First-principles data

crystal & space group & method & interband part of Im ε(ω) at a photon energy of 3 eV & interband part of Im ε(ω) at a photon energy of 5 eV \\
\hline
Mg6Pd5Zn & Immm & DFT (r2SCAN) & 6.9 & 3.5 \\